First-principles data

Formula & Space group & Theory & Remark & E$_{onset}$ (direct absorption, α = 1/μm) [eV] & Theoretical energy difference ΔE (absorption onset minus band gap) [eV] & E$_{onset}$ (direct absorption, α = 10/μm) [eV] & Direct absorption coefficient at 589 nm [per μm] & Ideal solar cell efficiency for a 0.5 μm thick absorber with direct absorption only [%] \\
\hline
rubidium potassium gold fluoride (RbKAu$_2$F$_8$) & I$\bar{4}$ & r2SCAN shifted to the HSE06 gap & - & 4.80 & 0.17 & 6.39 & 0.00 & 0.0 \\
Gd$_2$GeB$_2$O$_8$ & Pbcn & r2SCAN shifted to the HSE06 gap & - & 6.70 & 0.03 & 6.85 & 0.00 & 0.0 \\
Br2 Cs2 I4 Th1 & C2/m & r2SCAN+rVV10 shifted to the HSE06 gap & - & 4.25 & 0.16 & 4.32 & 0.00 & 0.0 \\
Cs$_5$PS$_4$Cl$_2$ & Amm2 & r2SCAN+rVV10 shifted to the HSE06 gap & - & 4.34 & 0.52 & 5.05 & 0.00 & 0.0 \\
potassium cerium thorium selenide (K$_3$Ce$_3$ThSe$_8$) & R$\bar{3}$m & r2SCAN+rVV10 shifted to the HSE06 gap & - & 3.13 & 0.12 & 4.97 & 0.00 & 2.5 \\
Rb5SmO4 & Pmmn & r2SCAN+rVV10 shifted to the HSE06 gap & 4f levels left out & 4.05 & 1.02 & 4.57 & 0.00 & 0.5 \\
Cs2KNpCl6 & R-3m & r2SCAN+rVV10 shifted to the HSE06 gap & - & 4.63 & 0.96 & 4.88 & 0.00 & 0.0 \\
lithium platinum bromide (Li$_2$PtBr$_6$) & P$\bar{3}$1m & r2SCAN+rVV10 shifted to the HSE06 gap & - & 2.92 & 0.21 & 3.05 & 0.00 & 5.3 \\
fredrikssonite (Mg$_2$MnO$_2$(BO$_3$)) & - & r2SCAN+U shifted to the HSE06 gap & - & 2.94 & 0.02 & 4.88 & 0.00 & 4.6 \\
cesium europium oxide (CsEuO$_2$) & P6$_3$/mmc & r2SCAN shifted to the HSE06 gap & - & 3.66 & 0.55 & 3.77 & 0.00 & 0.8 \\
BiNiIO$_6$ & P$\bar{3}$1c & r2SCAN shifted to the HSE06 gap & - & 3.24 & 0.25 & 3.51 & 0.00 & 2.4 \\
C13H14BrN3O2 & P-1 & r2SCAN+rVV10 shifted to the HSE06 gap & - & 4.39 & 0.09 & 4.47 & 0.00 & 0.0 \\
rubidium plutonium fluoride (RbPuF$_4$) & Pnma & r2SCAN shifted to the HSE06 gap & - & 3.79 & 0.10 & 7.29 & 0.00 & 0.2 \\
Ra3NpO6 & C2/m & r2SCAN shifted to the HSE06 gap & - & 4.76 & 0.76 & 5.01 & 0.00 & 0.0 \\
BaCa$_6$O(PO$_4$)$_4$ & R$\bar{3}$m & r2SCAN shifted to the HSE06 gap & - & 6.20 & 0.13 & 7.53 & 0.00 & 0.0 \\
Li$_2$VBr$_2$Cl$_2$ & Cmmm & r2SCAN+U shifted to the HSE06 gap & - & 4.34 & 0.02 & 5.64 & 0.00 & 0.0 \\
Li2LaPrO2Se2 & P4mm & r2SCAN shifted to the HSE06 gap & 4f levels left out & 4.21 & 0.61 & 4.57 & 0.00 & 0.1 \\
Cs2KAt3 & P-3m1 & r2SCAN+rVV10 shifted to the HSE06 gap & - & 4.05 & 0.03 & 4.91 & 0.00 & 0.0 \\
Cd$_2$Fe(PO$_4$)$_2$ & P$\bar{1}$ & r2SCAN+U shifted to the HSE06 gap & - & 4.67 & 1.45 & 6.09 & 0.00 & 0.2 \\
Cs$_2$TlTiOF$_5$ & I4mm & r2SCAN shifted to the HSE06 gap & - & 5.83 & 0.75 & 6.59 & 0.00 & 0.0 \\
Tl$_2$TcCl$_2$F$_4$ & C2/m & r2SCAN shifted to the HSE06 gap & - & 3.52 & 0.08 & 4.56 & 0.00 & 0.9 \\
KPbAsF$_6$ & P3 & r2SCAN+rVV10 shifted to the HSE06 gap & - & 6.68 & 0.73 & 6.70 & 0.00 & 0.0 \\
alpha-thulium disilicate & - & r2SCAN shifted to the HSE06 gap & 4f levels left out & 7.09 & 0.59 & 7.86 & 0.00 & 0.0 \\
titanium dioxide (TiO$_2$) & Pnma & r2SCAN shifted to the HSE06 gap & - & 4.96 & 0.19 & 5.07 & 0.00 & 0.0 \\